## LaPd3Pt2 (Cmmm)
r²SCAN results
volumetric mass density: 12.71 g cm⁻³
formation energy with respect to competing phases: -3 meV atom⁻¹
energy of cohesion: 5.32 eV atom⁻¹
density of states at the Fermi level: 0.77 per eV per atom

## LaMgAuSb2 (P3m1)
r²SCAN+rVV10 results
E_form: -0.8 eV atom⁻¹

## Ca3Ru4Ge4 (I-43m)
the learned potential PET-MAD, at its own relaxed structure and not DFT's results
atomic volume predicted by a machine-learning interatomic potential: 19.66 A^3/atom
E_f (MLIP): -0.577 eV atom⁻¹
machine-learning force field (MLFF) energy above rival phases: -26 meV atom⁻¹

## SrGeTeO6 (P312)
DD-r²SCANH with spin-orbit coupling results
DD-r²SCANH Eg(min. direct) − Eg(fundamental): 0.18 eV

## CsRbO (R-3m)
HSE06 results
calculated lowest direct bandgap: 2.22 eV
volumetric mass density: 3.94 g cm⁻³
formation energy with respect to competing phases: 6 meV atom⁻¹

## LuPdGe (Imm2)
r²SCAN results
reaction energy for loss of lutetium as a solid: 2.06 eV atom⁻¹

## Na3Zn2Bi3 (Cmcm)
r²SCAN+rVV10 results
calculated bandgap energy: 0.0 eV

## Eu2GeSe4 (P21)
r²SCAN results
volumetric mass density: 5.87 g cm⁻³
formation energy with respect to competing phases: 13 meV atom⁻¹
energy of cohesion: 4.08 eV atom⁻¹
measured: density 5.86 g/cm³ (α, monoclinic, powder, 296 K, calculated from X-ray cell)

## ZrTi3H4 (Fm-3m)
r²SCAN results
largest local moment: 0.05 Bohr magnetons
Js: 0.05 T
magnitude of the spin polarization at the Fermi level: 3 %
min(E_non-FM) − EFM: 0.7 meV per magnetic atom

## LaCoO3 (P-1)
HSE06 results
largest local moment: 3.02 Bohr magnetons
Js: 0.41 T
min(E_non-FM) − EFM: 21 meV per magnetic atom
measured: LaCoO3 (phase not stated): saturation moment per atom 0.14 μB (epitaxial film under tensile strain)

## YAsS (P4/nmm)
PBE results
E_form: -1.6 eV atom⁻¹

## RaCa2Bi2 (Pnma)
HSE06 results
calculated bandgap energy: 0.1 eV

## TlAsS2 (P-1), without spin polarization
r²SCAN+rVV10 results
modulus of rigidity (G): 6 GPa
Young's modulus: 16 GPa

## BeMn2O4 (I41/amd)
r²SCAN+U results
volumetric mass density: 4.64 g cm⁻³
formation energy with respect to competing phases: 100 meV atom⁻¹

## W4AlC5 (P63/mmc)
PBE results
E_form: 0.0 eV atom⁻¹

## LaAuZn (Pnma)
r²SCAN results
volume: 23 A^3/atom

## Na2NiRhO6 (C2/c)
r²SCAN+U results
E_form: -1.1 eV atom⁻¹

## CsTi2OTe2 (P4/mmm)
a learned potential, quasi-harmonic to first order, on a structure that the potential relaxed and DFT didn't results
αL (directional avg., 300 K, ML potential): 14.7 ppm/°C
Grüneisen γ (300 K, ML potential): 1.33
MLIP-predicted isochoric thermal pressure coefficient at 300 K: 2.04 MPa/K
αa(300 K) from a machine-learned interatomic potential: 8.8 ppm/°C
MLIP-predicted axial thermal expansion coefficient αb at 300 K: 8.8 ppm/°C
thermal expansion coefficient along the c axis at 300 K from a machine-learned potential: 26.7 ppm/°C

## Mg3Zn3N4 (Pmc21)
HSE06 results
E_form: -0.4 eV atom⁻¹

## ThSiTe (I4/mmm)
r²SCAN+rVV10 results
volume: 27 A^3/atom

## LuAgO2 (P63/mmc)
HSE06 results
E_form: -2.3 eV atom⁻¹

## Mg4Ni3O8 (I4/mmm)
r²SCAN+U results
largest local moment: 1.65 Bohr magnetons
Js: 0.00 T
min(E_non-FM) − EFM: -126 meV per magnetic atom

## La2InAs (Cmcm)
r²SCAN results
volume: 32 A^3/atom

## CsTlOF2 (C2/m)
HSE06 results
net spin moment: 0.0 μB per atom